DFT results

* A15 V3Ir, r2SCAN structure: hybrid DFT (HSE06) Sharvin conductance per unit area through the (001) plane 0.459 ×10¹⁵ S/m², Sharvin conductance per unit area through the (110) plane 0.471 ×10¹⁵ S/m², Sharvin conductance per unit area through the (111) plane 0.485 ×10¹⁵ S/m²